crystal, symmetry, system, experiment, method, remark, result
(010) TiGeSi surface, "Fdd2, No. 43", 10.8 Å film, -, PBE, doubtful: it includes the strain energy of another functional's geometry, E_surf 1.66 J m-2
ilmenite-type MgSnO3, -, -, "MgSnO3 (phase not stated): optical gap 3.38 eV (film, direct allowed, spray-deposited from 1:1 Mg:Sn solution, annealed at 500 C, Tauc plot)", PBEsol, -, calculated largest energy gap near the Fermi level 2.711 eV; calculated highest occupied to lowest unoccupied eigenvalue gap 2.711 eV